DFT (LDA) predicts that Ta2As3 in Pnma has a density of states within about 0.4 eV of the Fermi energy of 0.483 states/eV per atom.
DFT (r2SCAN) gives WCr2B3 in Amm2 ((001) in-plane biaxial strain of +2%) a density of states within about 0.4 eV of the Fermi energy of 0.595 states/eV per atom.